An O atom (bonded to 2 In and 1 Ga at 1.83 to 2.20 Å) in amorphous oxide with a metal composition of In:Ga:Zn = 1:3:2 (quenched structure 8, no defects) was studied in r²SCAN (remark: such values missed their lab check; a learned potential made the glass), where its C_Q (e²qQ/h) of ¹⁷O equals 3.49 MHz and its EFG tensor asymmetry equals 0.42.

Within r2SCAN+rVV10, a freestanding (110)-oriented rutile GeO<sub>2</sub> (P42/mnm) film 4 cation layers thick ((2×1) surface cell of 36 Å², 4 HF adsorbed per side) (remark: not checked against measurements; some molecules are loosely bound and turn easily; sensitive to the arrangement of H; the k-mesh can miss a band edge) is found to have an electron affinity from the bulk CBM, averaged over both surfaces of 6.03 eV.

Within r²SCAN, an O vacancy with added N near the interface of SiO2 on the polar faces of GaN (0.7 Å into the amorphous SiO2 from interface 1, the Ga face, (0001), of GaN against SiO2) (remark: one site in one model; not checked against measurements) is found to have a final-minus-initial energy of the passivation reaction, exchanging atoms with molecular N<sub>2</sub>, at E<sub>F</sub> = E<sub>v</sub> + E<sub>g</sub>/2 of GaN of -0.44 eV and a defect passivation reaction energy from NH<sub>3</sub> evolving 3/2 H<sub>2</sub>, exothermic negative, E<sub>F</sub> at midgap of GaN of 0.55 eV.

Within ωB97M-V//r2SCAN+rVV10, the etch step (*O)2Si(OH)2 + H2O(g) → (*O)Si(OH)3 + *OH (H2O breaking the Si-O back bond) on amorphous SiO2 with 4.1 OH per nm² (at a site where one Si atom starts bonded to O at 1.60, O at 1.63, O at 1.64, O at 1.64 Å, 1.45 nm² cell) (remark: r2SCAN+rVV10 missed its lab check on barriers; a higher saddle may lie on the way; one patch of a glass that a learned potential made; one site of one small amorphous model; the surface is metastable, as it has a lower form) is found to have an E<sub>a</sub>,rev of 1.04 eV.

N out-diffusion at Si-terminated NbSi<sub>2</sub>(10-12) (θ_N = 1.0 nm⁻², IS: lowest subsurface minimum at depth ≤ 2.15 Å, FS: lowest on-surface minimum) was studied in BEEF-vdW + harmonic transition-state theory on rescaled rev-vdW-DF2 geometries and vibrations (remark: not checked against measurements), where its rate constant at 200 °C expressed as log₁₀(k/s⁻¹) equals 8.1, its rate constant at 300 °C expressed as log₁₀(k/s⁻¹) equals 9.0 and its rate constant at 400 °C expressed as log₁₀(k/s⁻¹) equals 9.6.

Ni(CH<sub>2</sub>CHCH<sub>2</sub>)<sub>2</sub> on Ni-terminated delta-Ni<sub>2</sub>Si(100) (axes b < a < c) was studied in r2SCAN+rVV10//rev-vdW-DF2 (remark: the same calculation in rev-vdW-DF2 missed its lab check on binding energies), where its harmonic ΔG<sub>ads</sub> at 300 °C, 10 Pa equals -1.72 eV and its harmonic ΔG<sub>ads</sub> at 400 °C, 10 Pa equals -1.43 eV.

The etch step *NH + HCl(g) → Cl (on 1 Si) + *NH-H (HCl splitting its H-Cl bond; once the site has reacted with 1 HCl) on bare (10-10) surface of β-Si<sub>3</sub>N<sub>4</sub> (periodic slab with a lateral area of 1.32 nm²) was studied in r2SCAN+rVV10, where its vacuum-referenced highest occupied eigenvalue of the slab prior to the step equals -5.24 eV and its LUMO level of the slab before the etch step (E<sub>vac</sub> = 0) equals -3.17 eV.

an isolated pair of neutral Re and Tl atoms (lowest electronic state found, spin-unrestricted) was studied in scalar-relativistic r2SCAN, where its difference between the numbers of majority- and minority-spin electrons at 2.4 Å equals 4.

The Sc<sub>Hf</sub>–Vac<sub>O</sub> center in monoclinic HfO<sub>2</sub> (charge 0, spin 1/2, on the O site with 3 Hf at a mean 2.08 Å, about C1 symmetry, nucleus: O with 3 Hf at 2.04 to 2.16 Å, 3.73 Å from the atom with the most spin) was studied in HSE06, where its ¹⁷O A-tensor eigenvalue of smallest magnitude equals -6.30 MHz, its ¹⁷O principal hyperfine coupling constant (middle by magnitude) equals -6.72 MHz, its largest-magnitude principal value of the ¹⁷O hyperfine tensor equals -10.7 MHz and its core correction A<sub>1c</sub> to the ¹⁷O Fermi-contact hyperfine coupling equals 0.73 MHz.

an interstitial Ag atom in a-SiC:H with 42% H (total cell charge 0, mean over cells of the lowest-energy site) was studied in r2SCAN+rVV10 on r2SCAN geometries (remark: not checked against measurements; the glass is a bond-switching model), where its formation energy in the Ag-rich limit (bulk Ag reference) equals 2.14 eV and its solution energy relative to a free Ag atom equals -1.03 eV.

A Zn atom (neighbours O at 1.88, 1.91, 2.09 and 2.18 Å; nearest metal Ga at 2.90 Å; 5.64 Å from the defect) at an O vacancy with one H 6.0 Å away (charge 0; as H on metal; the missing O was bonded to 1 In and 2 Ga; the metals nearest to the vacant site are In at 2.0 Å, Zn at 2.2 Å, Ga at 2.5 Å, Ga at 3.0 Å and In at 3.1 Å) in amorphous oxide with a metal composition of In:Ga:Zn = 2:3:1 was studied in r²SCAN (remark: not checked against measurements; a learned potential made the glass; the isotropic part lacks core polarization; this form is never the stable one in HSE06), where its ⁶⁷Zn Fermi contact coupling constant equals 27.9 MHz, its principal ⁶⁷Zn hyperfine coupling constant of smallest magnitude equals 17.4 MHz, its principal ⁶⁷Zn hyperfine coupling constant of intermediate magnitude equals 26.8 MHz and its zinc-67 principal hyperfine parameter A of largest magnitude equals 39.5 MHz.

An O atom (bonded to 2 Hf at 2.10 to 2.25 Å and 2 W at 2.14 to 2.28 Å; 2.9 Å from the defect's centre; 1.7 Å into the amorphous HfO2 from the electrode's outer plane) at interstitial H (1.2 Å outside the electrode's outer plane) in a stack of W(110)/a-HfO<sub>2</sub>/W(110) MIM structure with 6.2 added oxygen atoms per nm² was studied in LAK ΔSCF on r2SCAN geometries (remark: atoms' shifts narrowly missed their lab check; one small model of the interface; the stack has a lower, rebuilt form; the oxide's binding energies are probably too high), where its Fermi-level-referenced O 1s binding energy (calibrated with one measured line) equals 530.92 eV.

The Ir<sub>Ga</sub> defect in β-Ga<sub>2</sub>O<sub>3</sub> (6-fold O-coordinated Ga site, mean distance 2.00 Å, total magnetic moment 1 μB for q = +1 and 0 μB for q = 0) was studied in HISS (remark: such barriers missed their lab check, and real ones can be far lower), where its classical electron capture barrier at charge +1 from the configuration coordinate diagram equals 0.85 eV and its Marcus barrier height for electron trapping at the defect with charge +1 equals 0.85 eV.

diffusion of the pair of substitutional Mg and a vacancy on Si sites along the Σ11 (113)[1-10] symmetric tilt grain boundary in fluorite NiSi2 was studied in r²SCAN (remark: not checked against measurements), where its defect segregation energy, E<sub>seg</sub>, from the NiSi<sub>2</sub> bulk to the boundary (negative for attraction) equals -1.13 eV.

Within rev-vdW-DF2, an ordered monolayer of the phosphonic acid C12H24F3O3P (R-PO(OH)2 → RPO3H* + ½ H2, R = 12,12,12-trifluorododecyl) on pristine Ni(111) (remark: this kind of calculation missed its lab check) is found to have an optimal packing density among 3.21, 3.85 and 4.81 (lowest energy per molecule) of 3.21 molecules/nm².

Within r²SCAN, an O atom (bonded to 4 Zn at 1.92 to 1.98 Å) in indium zinc oxide (amorphous, 1 In per 5 Zn) (quenched structure 6, no defects) (remark: such values missed their lab check; a learned potential made the glass; the sign means little, as η is near 1) is found to have a C_Q (e²qQ/h) of ¹⁷O of -2.17 MHz and an EFG tensor asymmetry of 0.95.